GGA-PBEsol gives a single Co adatom on Rh(111) under 3% of biaxial tension (remark: not checked against measurements) a lowest hopping diffusion barrier of 0.293 eV.

RPBE gives an isolated Sb adatom on Pt(111) (remark: the same calculation in r2SCAN+rVV10 missed its lab check on barriers) a lowest hopping diffusion barrier of 0.255 eV.

RPBE gives a single W adatom on Ta(110) with Ru in a quarter of its top layer (remark: not checked against measurements; the added element's arrangement is assumed) a lowest hopping diffusion barrier of 1.561 eV and an adatom–substrate atom exchange barrier of 1.041 eV.